First-principles data

DFT (PBEsol) run on CdMg3F8 (C2/m) finished: density = 3.915 g/cm³, average nearest-neighbor distance = 2.005 Å, a-axis length = 9.370 Å, lattice parameter b = 6.359 Å, c = 4.803 Å, interaxial angle β in the conventional cell = 90.72 degrees
DFT (PBE) run on L12 VPd3 (remark: not the ground state) finished: density = 10.39 g/cm³, average nearest-neighbor distance = 2.756 Å, a-axis length = 3.897 Å, ⟨d_NN⟩ (V site, 12-fold coordination) = 2.756 Å
r2SCAN meta-GGA run on stannite Cu2ZnSiTe4 (I-42m) finished: density = 5.706 g/cm³, average nearest-neighbor distance = 2.570 Å, a-axis length = 5.978 Å, c = 11.90 Å, ⟨d_NN⟩ (Zn site, 4-fold coordination) = 2.673 Å; vs measured: density = 5.77 g/cm³ (stannite, 300 K, X-ray), a = 5.98, c = 11.78 Å (tetragonal)
DFT-LDA run on pyrochlore TaAgO3 (No. 227) finished: density = 8.206 g/cm³, average nearest-neighbor distance = 2.086 Å, a-axis length = 10.29 Å, ⟨d_NN⟩ (Ta site, 6-fold coordination) = 1.958 Å; vs measured: TaAgO3 (perovskite type): density = 9.244 g/cm³ (X-ray cell volume)
DFT (PBE) run on Ta2NbSi6 (No. 21) finished: density = 7.816 g/cm³, average nearest-neighbor distance = 2.586 Å, a-axis length = 4.810 Å, lattice parameter b = 8.335 Å, c = 6.606 Å, ⟨d_NN⟩ (Si site, 10-fold coordination) = 2.705 Å
DFT (PBE) run on BP (No. 187) finished: density = 3.332 g/cm³, average nearest-neighbor distance = 2.186 Å, a-axis length = 3.013 Å, c = 2.649 Å, minimum pair distance r_min around B sites = 2.186 Å; vs measured: BP (sphalerite, F-43m): density = 2.89 g/cm³ (300 K, pycnometry)
DFT (PBE) run on TaZrC2 (P4/mmm) finished: density = 10.22 g/cm³, average nearest-neighbor distance = 2.283 Å, a-axis length = 3.247 Å, c = 4.566 Å, ⟨d_NN⟩ (Ta site, 6-fold coordination) = 2.292 Å
DFT (PBEsol) run on Fe4Co5Ni (No. 65) finished: density = 8.750 g/cm³, average nearest-neighbor distance = 2.416 Å, a-axis length = 2.806 Å, lattice parameter b = 3.960 Å, c = 19.70 Å, ⟨d_NN⟩ (Ni site, 14-fold coordination) = 2.574 Å
rev-vdW-DF2 run on Sn2AsF (No. 31) finished: density = 5.424 g/cm³, average nearest-neighbor distance = 2.512 Å, a-axis length = 3.990 Å, lattice parameter b = 9.844 Å, c = 5.166 Å, ⟨d_NN⟩ (As site, 4-fold coordination) = 2.715 Å
r2SCAN meta-GGA run on Ca6BiPbN2 (No. 225) finished: density = 4.856 g/cm³, average nearest-neighbor distance = 2.648 Å, a-axis length = 9.783 Å, ⟨d_NN⟩ (Pb site, 12-fold coordination) = 3.459 Å
DFT (PBE) run on CsCl-type LiAu (Pm-3m) finished: density = 10.90 g/cm³, average nearest-neighbor distance = 2.722 Å, a-axis length = 3.143 Å, minimum pair distance r_min around Au sites = 2.722 Å
DFT (PBE) run on BaSrHfTiO6 (No. 216), under biaxial strain of +1.2% in the (110) plane finished: density = 6.599 g/cm³, average nearest-neighbor distance = 2.173 Å, minimum first-shell distance around O = 1.970 Å, longest O bond length in the first coordination shell = 2.151 Å, ε_⊥ (normal to the (110) plane) = -0.815 %
DFT (PBE) run on Ba2NbSnO6 (P4/mmm) finished: density = 6.457 g/cm³, average nearest-neighbor distance = 2.235 Å, a-axis length = 4.202 Å, c = 8.481 Å, ⟨d_NN⟩ (Ba site, 12-fold coordination) = 2.982 Å
PBE+D3(BJ) run on MoWP2Br2 (No. 187) finished: density = 7.732 g/cm³, average nearest-neighbor distance = 2.538 Å, a-axis length = 3.194 Å, c = 12.19 Å, ⟨d_NN⟩ (W site, 6-fold coordination) = 2.447 Å
r2SCAN meta-GGA run on HfTiNb2Si4 (Pmmm) finished: density = 6.861 g/cm³, average nearest-neighbor distance = 2.614 Å, a-axis length = 3.627 Å, lattice parameter b = 4.617 Å, c = 7.580 Å, ⟨d_NN⟩ (Nb site, 6-fold coordination) = 2.724 Å
DFT (PBEsol) run on GaNbCGe (No. 156), at 1.5 GPa finished: density = 6.443 g/cm³, average nearest-neighbor distance = 2.160 Å